DFT results

r2SCAN+rVV10 predicts that Ba2PtS3 in Immm, no. 71 has a barium 5p occupation number per atom of 6.0, a band center ε_5p − EF of occupied Ba states of -12.15 eV, a platinum 5d occupation number per atom of 8.8, a band center ε_5d − EF of occupied Pt states of -2.64 eV, a sulfur 3p occupation number per atom of 5.1 and a band center ε_3p − EF of occupied S states of -2.27 eV. r2SCAN meta-GGA predicts that Sr3Au3Sn8 in C2/m has a density of electronic states at εF of 0.33 per eV per atom.